Computed values

We ran r2SCAN+rVV10 on a single Mo adatom on Au(111) under 1.5% of biaxial compression (remark: the adatom is metastable, as it's lower once it enters or rearranges the surface) and found that its closest Au separation at the energetically most favourable adsorption site is 2.73 Å, its height h at the preferred adsorption site, above the top atom of the clean surface is 2.12 Å, its Bader charge at the most stable site is 0.69 e and its absolute value of the Hirshfeld-projected spin moment on the adatom, most stable site is 4.22 μB.